compound; space group; system; lab value; functional; long-wavelength refractive index (IPA); long-wavelength birefringence in the independent-particle approximation
Mg8Cd15SnS24; P1; gap: own, wavelength: 589, thickness: 500; -; r2SCAN with independent particles and r2SCANh's gap, at long wavelengths; 2.21; 0.014
tetragonal Ba₃Ga₂O₆ (barium gallium oxide); I4/mmm; gap: HSE06, wavelength: 589, thickness: 500; -; r2SCAN with independent particles and HSE06's gap, at long wavelengths; 1.98; 0.056
BaCu2O2; I41/amd; gap: HSE06, wavelength: 589, thickness: 500; -; r2SCAN with independent particles and HSE06's gap, at long wavelengths; 2.23; 0.024
spinel MnFe₂O₄; -; gap: HSE06, wavelength: 589, thickness: 500; refractive index = 2.3 (jacobsite, at 589 nm); r2SCAN+U with independent particles and HSE06's gap, at long wavelengths; 2.31; 0.000
orthorhombic Ag₂SeO₄; Fddd; gap: HSE06, wavelength: 589, thickness: 500; -; r2SCAN with independent particles and HSE06's gap, at long wavelengths; 1.93; 0.021
monoclinic Hg₃In₂Se₆ (mercury indium selenide); C2; gap: HSE06, wavelength: 589, thickness: 500; -; r2SCAN with independent particles and HSE06's gap, at long wavelengths; 2.85; 0.078
orthorhombic Y2TiO5; Pnma; gap: HSE06, wavelength: 589, thickness: 500; -; r2SCAN with independent particles and HSE06's gap, at long wavelengths; 1.96; 0.015
tetragonal HfSiO₄; I4₁/amd; gap: HSE06, wavelength: 193, thickness: 500; -; r2SCAN with independent particles and HSE06's gap, at long wavelengths; 1.86; 0.053
Re3Se4Br; P21/c; gap: G0W0, wavelength: 589, thickness: 500; -; r2SCAN+rVV10 with independent particles and G0W0's gap, at long wavelengths; 3.02; 0.178
zircon-type ScVO₄; I4₁/amd; gap: G0W0, wavelength: 589, thickness: 500; -; r2SCAN with independent particles and G0W0's gap, at long wavelengths; 2.11; 0.157
rhombohedral Cd₄ZnS₅ (cadmium zinc sulfide); R3m; gap: HSE06, wavelength: 589, thickness: 500; -; r2SCAN with independent particles and HSE06's gap, at long wavelengths; 2.29; 0.018
tetragonal K₂CaH₄ (potassium calcium hydride); I4/mmm; gap: HSE06, wavelength: 589, thickness: 500; -; r2SCAN with independent particles and HSE06's gap, at long wavelengths; 1.62; 0.012
Mg3NF3; Pm-3m; gap: HSE06, wavelength: 589, thickness: 500; -; r2SCAN with independent particles and HSE06's gap, at long wavelengths; 1.60; 0.000
orthorhombic Cd₂ZnS₃ (cadmium zinc sulfide); Imm2; gap: HSE06, wavelength: 589, thickness: 500; -; r2SCAN with independent particles and HSE06's gap, at long wavelengths; 2.29; 0.015
orthorhombic LiSrSb (lithium strontium antimonide); Pnma; gap: HSE06, wavelength: 589, thickness: 500; -; r2SCAN with independent particles and HSE06's gap, at long wavelengths; 2.93; 0.030
tetragonal BaAg₂GeS₄; I4̄2m; gap: HSE06, wavelength: 589, thickness: 500; -; r2SCAN with independent particles and HSE06's gap, at long wavelengths; 2.39; 0.167